DFT results

crystal & space group & case & functional & ¹⁷O HFC principal value A$_{ii}$ (lowest in magnitude) [MHz] & ¹⁷O principal hyperfine coupling constant (middle by magnitude) [MHz] & ¹⁷O principal hyperfine coupling constant (largest in magnitude) [MHz] & core-polarization contribution to the ¹⁷O isotropic hyperfine coupling constant [MHz] \\
\hline
ordered Hf$_{0.5}$Zr$_{0.5}$O$_2$ & Pc & Sc$_{Hf}$-C$_{O}$ associate, polar orthorhombic phase, Hf and Zr in alternate (001) planes, charge +2, spin 1/2, on the O site with 1 Hf and 2 Zr at a mean 2.11 Å, about C1 symmetry, nucleus: O with 1 C at 1.41 Å, 2 Zr at 2.19 to 2.35 Å and 1 Hf at 2.25 Å, 1.41 Å from the atom with the most spin & HSE & 3.29 & 4.80 & -29.2 & 7.35 \\
α-Al$_2$O$_3$ & R$\bar{3}$c & O$_{i}$-Hf$_{Al}$ associate, charge +2, spin 1/2, about C1 symmetry, nucleus: O with 1 O at 1.35 Å, 1 Al at 1.78 Å and 1 Hf at 2.45 Å, part of the defect and with the most spin & HSE & 48.0 & 49.8 & -234 & 80.3 \\